DFT results

The Be-Cl pair (BeSi–ClC) in 4H-silicon carbide in P63mc (global-minimum configuration found for each charge state) was studied in HSE06 (remark: not checked against measurements), where its formation energy relative to the unstrained crystal at -1.5% hydrostatic volume strain, charge -1, Fermi energy at the valence band edge equals 199 meV, its formation energy relative to the unstrained crystal at +1.5% hydrostatic volume strain, charge -1, Fermi energy at the valence band edge equals -201 meV, its E_form(ε_biax = -2%) − E_form(ε_biax = 0), (001) plane, q = -1, E_F = E_V equals 393 meV, its E_form(ε_biax = +2%) − E_form(ε_biax = 0), (001) plane, q = -1, E_F = E_V equals -662 meV, its change in defect formation energy at -1% strain under uniaxial stress along [100] for charge state -1, most favorable orientation, Fermi level at the VBM equals 1 meV and its change in defect formation energy at +1% strain under uniaxial stress along [100] for charge state -1, most favorable orientation, Fermi level at the VBM equals -168 meV. Within HSE06, the Mg-H pair (Mg_B–H_i) in zinc-blende boron nitride (global-minimum configuration found for each charge state) (remark: not checked against measurements) is found to have a formation energy relative to the unstrained crystal at -1.5% hydrostatic volume strain, charge -2, Fermi energy at the valence band edge of 569 meV, a formation energy relative to the unstrained crystal at +1.5% hydrostatic volume strain, charge -2, Fermi energy at the valence band edge of -561 meV, a change in defect formation energy at -2% biaxial strain in the (001) plane, most favorable orientation, charge state -2, Fermi level at the VBM of 915 meV, a change in defect formation energy at +2% biaxial strain in the (001) plane, most favorable orientation, charge state -2, Fermi level at the VBM of -1565 meV, a change in defect formation energy at -1% strain under uniaxial stress along [110] for charge state -2, most favorable orientation, Fermi level at the VBM of 168 meV and a change in defect formation energy at +1% strain under uniaxial stress along [110] for charge state -2, most favorable orientation, Fermi level at the VBM of -420 meV. Within HSE06, the Ca-Zn pair (CaGa–ZnGa) in monoclinic gallium(III) oxide (global-minimum configuration found for each charge state) (remark: the pair may not be bound; not checked against measurements) is found to have a formation energy relative to the unstrained crystal at -1.5% hydrostatic volume strain, charge -2, Fermi energy at the valence band edge of 280 meV, a formation energy relative to the unstrained crystal at +1.5% hydrostatic volume strain, charge -2, Fermi energy at the valence band edge of -281 meV, an E_form(ε_biax = -2%) − E_form(ε_biax = 0), (001) plane, q = -2, E_F = E_V of 532 meV, an E_form(ε_biax = +2%) − E_form(ε_biax = 0), (001) plane, q = -2, E_F = E_V of -770 meV, a strain-induced shift in formation energy for charge state q = -2 with E_F at the valence band maximum, uniaxial stress along [100], ε = -1% of 61 meV and a strain-induced shift in formation energy for charge state q = -2 with E_F at the valence band maximum, uniaxial stress along [100], ε = +1% of -65 meV. The S-H pair (S_P–H_i) in indium phosphide (InP) (global-minimum configuration found for each charge state) was studied in HSE06, where its ΔE_f (q = 0) at a hydrostatic volume change ΔV/V_0 = -1.5% equals 38 meV, its ΔE_f (q = 0) at a hydrostatic volume change ΔV/V_0 = +1.5% equals -41 meV, its formation energy relative to the unstrained crystal at -2% biaxial strain in the (001) plane, most stable orientation, defect charge 0 equals 47 meV, its formation energy relative to the unstrained crystal at +2% biaxial strain in the (001) plane, most stable orientation, defect charge 0 equals -49 meV, its formation enthalpy change of the defect in charge state 0 with uniaxial loading along [110] to -1% strain, preferred orientation equals 7 meV and its formation enthalpy change of the defect in charge state 0 with uniaxial loading along [110] to +1% strain, preferred orientation equals -18 meV. Within HSE06, Sc on Zr's site next to interstitial H in monoclinic ZrO2 in P21/c (in its lowest form at each charge) (remark: not checked against measurements) is found to have a ΔE_f (q = 0) at a hydrostatic volume change ΔV/V_0 = -1.5% of -13 meV, a ΔE_f (q = 0) at a hydrostatic volume change ΔV/V_0 = +1.5% of 4 meV, a change in defect formation energy at -2% biaxial strain in the (001) plane for charge state 0 of 105 meV, a change in defect formation energy at +2% biaxial strain in the (001) plane for charge state 0 of -76 meV, a formation energy relative to the unstrained crystal at -1% strain under [100] uniaxial stress, defect charge 0 of 10 meV and a formation energy relative to the unstrained crystal at +1% strain under [100] uniaxial stress, defect charge 0 of -14 meV. Within HSE06, interstitial Se (Se_i) in zinc selenide (ZnSe) (global-minimum configuration found for each charge state) (remark: not checked against measurements) is found to have a formation energy relative to the unstrained crystal at -1.5% hydrostatic volume strain, charge +1, Fermi energy at the valence band edge of 194 meV, a formation energy relative to the unstrained crystal at +1.5% hydrostatic volume strain, charge +1, Fermi energy at the valence band edge of -188 meV, a change in defect formation energy at -2% biaxial strain in the (001) plane, most favorable orientation, charge state +1, Fermi level at the VBM of 194 meV, a change in defect formation energy at +2% biaxial strain in the (001) plane, most favorable orientation, charge state +1, Fermi level at the VBM of -236 meV, a change in defect formation energy at -1% strain under uniaxial stress along [110] for charge state +1, most favorable orientation, Fermi level at the VBM of 71 meV and a change in defect formation energy at +1% strain under uniaxial stress along [110] for charge state +1, most favorable orientation, Fermi level at the VBM of -65 meV. Sc on Si's site in Si2N2O in Cmc21 (in its lowest form at each charge) was studied in HSE06 (remark: the supercell may bias an open shell's anisotropy; not checked against measurements), where its formation energy relative to the unstrained crystal at -1.5% hydrostatic volume strain, charge +1, Fermi energy at the valence band edge equals 120 meV, its formation energy relative to the unstrained crystal at +1.5% hydrostatic volume strain, charge +1, Fermi energy at the valence band edge equals -151 meV, its E_form(ε_biax = -2%) − E_form(ε_biax = 0), (001) plane, q = +1, E_F = E_V equals 184 meV, its E_form(ε_biax = +2%) − E_form(ε_biax = 0), (001) plane, q = +1, E_F = E_V equals -448 meV, its strain-induced shift in formation energy for charge state q = +1 with E_F at the valence band maximum, uniaxial stress along [100], ε = -1% equals 98 meV and its strain-induced shift in formation energy for charge state q = +1 with E_F at the valence band maximum, uniaxial stress along [100], ε = +1% equals -115 meV. The As-Zr pair (AsSi–ZrSi) in alpha-quartz silica (global-minimum configuration found for each charge state) was studied in HSE06 (remark: not checked against measurements), where its formation energy relative to the unstrained crystal at -1.5% hydrostatic volume strain, charge +1, Fermi energy at the valence band edge equals 53 meV, its formation energy relative to the unstrained crystal at +1.5% hydrostatic volume strain, charge +1, Fermi energy at the valence band edge equals -45 meV, its E_form(ε_biax = -2%) − E_form(ε_biax = 0), (001) plane, q = +1, E_F = E_V equals 118 meV, its E_form(ε_biax = +2%) − E_form(ε_biax = 0), (001) plane, q = +1, E_F = E_V equals -83 meV, its change in defect formation energy at -1% strain under uniaxial stress along [100] for charge state +1, most favorable orientation, Fermi level at the VBM equals -36 meV and its change in defect formation energy at +1% strain under uniaxial stress along [100] for charge state +1, most favorable orientation, Fermi level at the VBM equals -50 meV.